DFT results

When the neutral Te self-interstitial in Ge₈SSe₆Te (space group No. 1) (32-atom cell, from the pure elements) is calculated with optB88-vdW (remark: doubtful: it includes the strain energy of another functional's geometry), the ΔE_f is 3.71 eV. When a neutral V-on-Ge antisite in V6Ge2P (space group P31m) (27-atom cell, from the pure elements) is calculated with PBEsol, the ΔE_f is 1.41 eV. When a neutral Tl vacancy in I₃Li₂Tl (space group No. 115) (48-atom cell, from the pure elements) is calculated with HSE06 (remark: doubtful: it includes the strain energy of another functional's geometry), the ΔE_f is 2.44 eV. We ran PBEsol on a neutral Sb vacancy (site 2 of 6) in In3Ga4AsSb6 (space group P1) (28-atom cell, from the pure elements) and found that its ΔE_f is 2.07 eV. We ran r2SCAN+SOC on a neutral Te vacancy in AsTe₂Y₃ (space group No. 164) (54-atom cell, from the pure elements) (remark: doubtful: it includes the strain energy of another functional's geometry) and found that its ΔE_f is 3.72 eV. When a neutral Ge antisite on the Fe site in FeGe₂Y (space group No. 166) (32-atom cell, from the pure elements) is calculated with HSE06 (remark: not the ground state; doubtful: it includes the strain energy of another functional's geometry), the ΔE_f is 0.98 eV. We ran optB88-vdW on a neutral Zn antisite on the Bi site in BiGaZn (space group No. 216) (24-atom cell, from the pure elements) (remark: doubtful: it includes the strain energy of another functional's geometry) and found that its ΔE_f is 0.10 eV. When a neutral Os vacancy (6-fold site) in Ge₆Os₇Sc₄ (space group No. 229) (34-atom cell, from the pure elements) is calculated with r2SCAN, the ΔE_f is 2.24 eV. We ran HSE06 on a neutral Te vacancy (site 1 of 6) in HgTe₂Zn (space group No. 1) (24-atom cell, from the pure elements) and found that its ΔE_f is 1.93 eV. We ran WC on a neutral Ba vacancy in AgAl₃Ba (space group No. 107) (25-atom cell, from the pure elements) (remark: doubtful: it includes the strain energy of another functional's geometry) and found that its ΔE_f is 3.43 eV. We ran PBEsol on a neutral O vacancy (site 2 of 3) in BaO₄U (space group No. 57) (24-atom cell, from the pure elements) and found that its ΔE_f is 5.13 eV. When a neutral H interstitial in Sr2AgBi (space group Fm-3m) (32-atom cell, from the pure elements) is calculated with r2SCAN+SOC (remark: doubtful: it includes the strain energy of another functional's geometry), the ΔE_f is 0.47 eV. When a neutral Sb antisite on the Ga site in Al₅GaSb₆ (space group No. 146) (48-atom cell, from the pure elements) is calculated with HSE06, the ΔE_f is 1.94 eV. We ran HSE06 on a neutral Ti vacancy (next to 8 Ti and 4 Zn) in CuTi₆Zn (space group No. 123) (32-atom cell, from the pure elements) (remark: doubtful: it includes the strain energy of another functional's geometry) and found that its ΔE_f is 2.23 eV. We ran WC on a neutral Mg vacancy (next to 3 Se and 1 Te) in Cd₄Mg₂Se₃Te₃ (space group No. 8) (36-atom cell, from the pure elements) (remark: doubtful: it includes the strain energy of another functional's geometry) and found that its ΔE_f is 4.20 eV. We ran r2SCAN on the neutral Ti self-interstitial in Ba₂O₆TiZr (space group No. 225) (30-atom cell, from the pure elements) and found that its ΔE_f is 4.97 eV. When a neutral Cd vacancy in CdSe₃Zn₂ (space group No. 119) (30-atom cell, from the pure elements) is calculated with PET-MAD-S 1.6 (machine-learned potential), the ΔE_f is 3.19 eV. We ran r2SCAN+rVV10 on a neutral Ge antisite on the Sn site in GeSi₆Sn (space group No. 156) (32-atom cell, from the pure elements) and found that its ΔE_f is -0.54 eV. When a neutral Ba-on-Ca antisite (next to 4 Ba, 6 Ca and 2 Sr) in Ba3Sr3Ca8 (space group P-1) (28-atom cell, from the pure elements) is calculated with HSE06 (remark: doubtful: it includes the strain energy of another functional's geometry), the ΔE_f is 0.12 eV. We ran optB88-vdW on a neutral Sb vacancy (site 1 of 3) in AgBa₂Pd₃Sb₄ (space group No. 115) (30-atom cell, from the pure elements) (remark: doubtful: it includes the strain energy of another functional's geometry) and found that its ΔE_f is 1.29 eV. When a neutral W vacancy (site 3 of 3) in MoS₂Te₆W₃ (space group No. 25) (24-atom cell, from the pure elements) is calculated with rVV10, the ΔE_f is 1.67 eV. When a neutral Fe vacancy in CoFePd₂ (space group No. 139) (32-atom cell, from the pure elements) is calculated with r2SCAN, the ΔE_f is 1.81 eV. We ran r2SCAN on a neutral N interstitial in AgSn2TeSe3 (space group R-3m) (28-atom cell, from the pure elements) and found that its ΔE_f is 1.61 eV. When a neutral Si-on-Fe antisite in Mn3Fe8Si5 (space group Pm-3m) (32-atom cell, from the pure elements) is calculated with r2SCAN+rVV10 (remark: doubtful), the ΔE_f is 1.20 eV. When a neutral Pd vacancy (13-fold site) in Pd4Sn (space group Fdd2) (30-atom cell, Pd-rich) is calculated with r2SCAN, the ΔE_f is 0.97 eV. When the neutral Ar interstitial in Cu₂KSe₄Ta (space group No. 6) (32-atom cell, from the pure elements) is calculated with SevenNet-l3i5 (machine-learned potential), the ΔE_f is 0.28 eV. When a neutral O vacancy (site 1 of 2) in ClH₂NdO₂ (space group No. 11) (24-atom cell, from the pure elements) is calculated with HSE06 (remark: doubtful: it includes the strain energy of another functional's geometry), the ΔE_f is 4.23 eV. When a neutral Ti vacancy (site 2 of 2) in C₅Ti₃Zr₂ (space group No. 166) (40-atom cell, from the pure elements) is calculated with SOGGA (remark: doubtful: it includes the strain energy of another functional's geometry), the ΔE_f is 9.66 eV. When a neutral As vacancy in AsCa₂MgP (space group No. 36) (30-atom cell, from the pure elements) is calculated with LDA (remark: doubtful: it includes the strain energy of another functional's geometry), the ΔE_f is 4.23 eV. We ran PBEsol on a neutral Te vacancy (site 4 of 5) in Hg₇Te₈Zn (space group No. 38) (32-atom cell, from the pure elements) and found that its ΔE_f is 1.57 eV. We ran HSE06 on a neutral Ir vacancy in IrSiTa (space group No. 62) (24-atom cell, from the pure elements) (remark: doubtful: it includes the strain energy of another functional's geometry) and found that its ΔE_f is 3.41 eV. When a neutral Ga vacancy (site 2 of 4) in AgGa₉Y₂ (space group No. 123) (24-atom cell, from the pure elements) is calculated with r2SCAN+rVV10+SOC (remark: doubtful: it includes the strain energy of another functional's geometry), the ΔE_f is 1.07 eV.